DFT results

scandium indium gallium oxide ScInGa₂O₆ [P3̄m1, no. 164], (101̄0) slab, 5.7 Å thick film by DFT-PBEsol → ionization potential 6.72 eV
ZnSiCS, (112̄0) slab, thickness t ≈ 8 Å (ordered-cell indices), O substitution at the outermost S sites by DFT-PBEsol → ionization potential 4.57 eV